Computed values

## amorphous zinc tin oxide (Sn/(Zn+Sn) = 0.46)
r2SCAN+rVV10 results
remark: a learned potential made the glass; this method failed its lab check; its conductivities tend to be low
AF thermal conductivity at 100 K: 0.457 W/(m·K)
AF thermal conductivity at 150 K: 0.605 W/(m·K)
AF thermal conductivity at 200 K: 0.707 W/(m·K)
AF thermal conductivity at 250 K: 0.778 W/(m·K)
AF thermal conductivity at 400 K: 0.886 W/(m·K)
AF thermal conductivity at 500 K: 0.918 W/(m·K)

## a-Nb0.58La0.42Ox
r2SCAN+rVV10 results
remark: a learned potential made the glass; this method failed its lab check; its conductivities tend to be low
AF thermal conductivity at 100 K: 0.373 W/(m·K)
AF thermal conductivity at 150 K: 0.491 W/(m·K)
AF thermal conductivity at 200 K: 0.574 W/(m·K)
AF thermal conductivity at 250 K: 0.634 W/(m·K)
AF thermal conductivity at 400 K: 0.731 W/(m·K)
AF thermal conductivity at 500 K: 0.762 W/(m·K)

## a-Ga–Ge–As–Se (6 at.% Ga, 14 at.% Ge, 18 at.% As and 62 at.% Se)
r2SCAN+rVV10 results
remark: a learned potential made the glass; this method failed its lab check; its conductivities tend to be low
AF thermal conductivity at 600 K: 0.160 W/(m·K)

## amorphous C90Si10 at 3.299 g/cm³
r2SCAN+rVV10 results
remark: a learned potential made the glass; the glass is under strong stress; this method failed its lab check; its conductivities tend to be low
AF thermal conductivity at 600 K: 2.64 W/(m·K)

## a-B–C–N (35 at.% B, 56 at.% C and 9 at.% N, 2.720 g/cm3)
r2SCAN+rVV10 results
remark: a learned potential made the glass; this method failed its lab check; its conductivities tend to be low
AF thermal conductivity at 100 K: 0.463 W/(m·K)
AF thermal conductivity at 150 K: 0.878 W/(m·K)
AF thermal conductivity at 200 K: 1.29 W/(m·K)
AF thermal conductivity at 250 K: 1.65 W/(m·K)
AF thermal conductivity at 400 K: 2.40 W/(m·K)
AF thermal conductivity at 500 K: 2.68 W/(m·K)

## amorphous hafnium yttrium silicon oxynitride (Hf0.5Y0.39Si0.11O1.475N0.22)
r2SCAN+rVV10 results
remark: a learned potential made the glass; this method failed its lab check; its conductivities tend to be low
AF thermal conductivity at 600 K: 0.907 W/(m·K)

## amorphous silicon-boron-carbon (5 at.% Si, 10 at.% B and 85 at.% C, 3.046 g/cm3)
r2SCAN+rVV10 results
remark: a learned potential made the glass; this method failed its lab check; its conductivities tend to be low
AF thermal conductivity at 100 K: 0.446 W/(m·K)
AF thermal conductivity at 150 K: 0.851 W/(m·K)
AF thermal conductivity at 200 K: 1.26 W/(m·K)
AF thermal conductivity at 250 K: 1.64 W/(m·K)
AF thermal conductivity at 400 K: 2.42 W/(m·K)
AF thermal conductivity at 500 K: 2.72 W/(m·K)

## a-Ta0.67Bi0.21Al0.06W0.06Ox
r2SCAN+rVV10 results
remark: a learned potential made the glass; this method failed its lab check; its conductivities tend to be low
AF thermal conductivity at 600 K: 0.724 W/(m·K)

## amorphous indium tin oxide (In0.91Sn0.09O1.545)
r2SCAN+rVV10 results
remark: a learned potential made the glass; this method failed its lab check; its conductivities tend to be low
AF thermal conductivity at 600 K: 0.923 W/(m·K)

## a-Zr0.57Ta0.27Al0.16Ox
r2SCAN+rVV10 results
remark: a learned potential made the glass; this method failed its lab check; its conductivities tend to be low
AF thermal conductivity at 100 K: 0.436 W/(m·K)
AF thermal conductivity at 150 K: 0.620 W/(m·K)
AF thermal conductivity at 200 K: 0.756 W/(m·K)
AF thermal conductivity at 250 K: 0.855 W/(m·K)
AF thermal conductivity at 400 K: 1.02 W/(m·K)
AF thermal conductivity at 500 K: 1.07 W/(m·K)

## a-HfNbOx (Hf:Nb = 84:16)
r2SCAN+rVV10 results
remark: a learned potential made the glass; this method failed its lab check; its conductivities tend to be low
AF thermal conductivity at 600 K: 1.02 W/(m·K)

## amorphous Y65Zr19Hf10Ta6 oxide
r2SCAN+rVV10 results
remark: a learned potential made the glass; this method failed its lab check; its conductivities tend to be low
AF thermal conductivity at 600 K: 1.04 W/(m·K)

## amorphous GeSb4Te7
r2SCAN+rVV10 results
remark: a learned potential made the glass; this method failed its lab check; its conductivities tend to be low
AF thermal conductivity at 600 K: 0.155 W/(m·K)

## a-Sn0.71Ga0.29Ox
r2SCAN+rVV10 results
remark: a learned potential made the glass; this method failed its lab check; its conductivities tend to be low
AF thermal conductivity at 100 K: 0.440 W/(m·K)
AF thermal conductivity at 150 K: 0.590 W/(m·K)
AF thermal conductivity at 200 K: 0.694 W/(m·K)
AF thermal conductivity at 250 K: 0.768 W/(m·K)
AF thermal conductivity at 400 K: 0.884 W/(m·K)
AF thermal conductivity at 500 K: 0.919 W/(m·K)

## amorphous Ge18Te82
r2SCAN+rVV10 results
remark: a learned potential made the glass; this method failed its lab check; its conductivities tend to be low
AF thermal conductivity at 100 K: 0.121 W/(m·K)
AF thermal conductivity at 150 K: 0.124 W/(m·K)
AF thermal conductivity at 200 K: 0.126 W/(m·K)
AF thermal conductivity at 250 K: 0.126 W/(m·K)
AF thermal conductivity at 400 K: 0.127 W/(m·K)
AF thermal conductivity at 500 K: 0.127 W/(m·K)

## a-Si–Sb–Te (18 at.% Si, 19 at.% Sb and 63 at.% Te)
r2SCAN+rVV10 results
remark: a learned potential made the glass; this method failed its lab check; its conductivities tend to be low
AF thermal conductivity at 600 K: 0.125 W/(m·K)

## a-SiH (atomic ratio Si:H = 52:48, 2.115 g/cm3)
r2SCAN+rVV10 results
remark: a learned potential made the glass; this method failed its lab check; its conductivities tend to be low
AF thermal conductivity at 600 K: 0.663 W/(m·K)

## amorphous Si89Ba11 oxide
r2SCAN+rVV10 results
remark: a learned potential made the glass; this method failed its lab check; its conductivities tend to be low
AF thermal conductivity at 600 K: 0.982 W/(m·K)

## a-Si0.37Y0.34Hf0.29Ox
r2SCAN+rVV10 results
remark: a learned potential made the glass; this method failed its lab check; its conductivities tend to be low
AF thermal conductivity at 100 K: 0.380 W/(m·K)
AF thermal conductivity at 150 K: 0.503 W/(m·K)
AF thermal conductivity at 200 K: 0.589 W/(m·K)
AF thermal conductivity at 250 K: 0.649 W/(m·K)
AF thermal conductivity at 400 K: 0.751 W/(m·K)
AF thermal conductivity at 500 K: 0.785 W/(m·K)

## amorphous phosphorus-oxygen (28.6 at.% P and 71.4 at.% O)
r2SCAN+rVV10 results
remark: a learned potential made the glass; this method failed its lab check; its conductivities tend to be low
AF thermal conductivity at 600 K: 0.704 W/(m·K)

## amorphous Hf93Si7 oxide
r2SCAN+rVV10 results
remark: a learned potential made the glass; this method failed its lab check; its conductivities tend to be low
AF thermal conductivity at 600 K: 0.957 W/(m·K)

## a-Ge–As–Sb–Te (29 at.% Ge, 22 at.% As, 19 at.% Sb and 30 at.% Te)
r2SCAN+rVV10 results
remark: a learned potential made the glass; this method failed its lab check; its conductivities tend to be low
AF thermal conductivity at 600 K: 0.163 W/(m·K)

## a-Hf0.38Ba0.37Zr0.25Ox
r2SCAN+rVV10 results
remark: a learned potential made the glass; this method failed its lab check; its conductivities tend to be low
AF thermal conductivity at 100 K: 0.333 W/(m·K)
AF thermal conductivity at 150 K: 0.435 W/(m·K)
AF thermal conductivity at 200 K: 0.509 W/(m·K)
AF thermal conductivity at 250 K: 0.561 W/(m·K)
AF thermal conductivity at 400 K: 0.642 W/(m·K)
AF thermal conductivity at 500 K: 0.666 W/(m·K)

## amorphous Zn50In29Ga21 oxide
r2SCAN+rVV10 results
remark: a learned potential made the glass; this method failed its lab check; its conductivities tend to be low
AF thermal conductivity at 600 K: 0.861 W/(m·K)

## a-Sb–Se (9 at.% Sb and 91 at.% Se)
r2SCAN+rVV10 results
remark: a learned potential made the glass; this method failed its lab check; its conductivities tend to be low
AF thermal conductivity at 600 K: 0.135 W/(m·K)

## a-SiCNH (atomic ratio Si:C:N:H = 51:21:15:13, 2.253 g/cm3)
r2SCAN+rVV10 results
remark: a learned potential made the glass; this method failed its lab check; its conductivities tend to be low
AF thermal conductivity at 100 K: 0.345 W/(m·K)
AF thermal conductivity at 150 K: 0.514 W/(m·K)
AF thermal conductivity at 200 K: 0.632 W/(m·K)
AF thermal conductivity at 250 K: 0.712 W/(m·K)
AF thermal conductivity at 400 K: 0.842 W/(m·K)
AF thermal conductivity at 500 K: 0.882 W/(m·K)

## amorphous Ga43Sn40Zn17 oxide
r2SCAN+rVV10 results
remark: a learned potential made the glass; this method failed its lab check; its conductivities tend to be low
AF thermal conductivity at 600 K: 0.937 W/(m·K)

## a-SiBH (atomic ratio Si:B:H = 10:78:12, 2.146 g/cm3)
r2SCAN+rVV10 results
remark: a learned potential made the glass; this method failed its lab check; its conductivities tend to be low
AF thermal conductivity at 600 K: 1.21 W/(m·K)

## a-ZrYOx (Zr:Y = 88:12)
r2SCAN+rVV10 results
remark: a learned potential made the glass; this method failed its lab check; its conductivities tend to be low
AF thermal conductivity at 100 K: 0.516 W/(m·K)
AF thermal conductivity at 150 K: 0.740 W/(m·K)
AF thermal conductivity at 200 K: 0.897 W/(m·K)
AF thermal conductivity at 250 K: 1.00 W/(m·K)
AF thermal conductivity at 400 K: 1.17 W/(m·K)
AF thermal conductivity at 500 K: 1.22 W/(m·K)

## amorphous Zr90Ge5Te5 oxide
r2SCAN+rVV10 results
remark: a learned potential made the glass; this method failed its lab check; its conductivities tend to be low
AF thermal conductivity at 100 K: 0.482 W/(m·K)
AF thermal conductivity at 150 K: 0.688 W/(m·K)
AF thermal conductivity at 200 K: 0.834 W/(m·K)
AF thermal conductivity at 250 K: 0.936 W/(m·K)
AF thermal conductivity at 400 K: 1.09 W/(m·K)
AF thermal conductivity at 500 K: 1.14 W/(m·K)

## amorphous indium tin oxide (Sn/(In+Sn) = 0.48)
r2SCAN+rVV10 results
remark: a learned potential made the glass; this method failed its lab check; its conductivities tend to be low
AF thermal conductivity at 100 K: 0.430 W/(m·K)
AF thermal conductivity at 150 K: 0.568 W/(m·K)
AF thermal conductivity at 200 K: 0.664 W/(m·K)
AF thermal conductivity at 250 K: 0.731 W/(m·K)
AF thermal conductivity at 400 K: 0.835 W/(m·K)
AF thermal conductivity at 500 K: 0.867 W/(m·K)

## amorphous silicon oxynitride (SiO1.106N0.596)
r2SCAN+rVV10 results
remark: a learned potential made the glass; this method failed its lab check; its conductivities tend to be low
AF thermal conductivity at 100 K: 0.430 W/(m·K)
AF thermal conductivity at 150 K: 0.650 W/(m·K)
AF thermal conductivity at 200 K: 0.812 W/(m·K)
AF thermal conductivity at 250 K: 0.934 W/(m·K)
AF thermal conductivity at 400 K: 1.16 W/(m·K)
AF thermal conductivity at 500 K: 1.24 W/(m·K)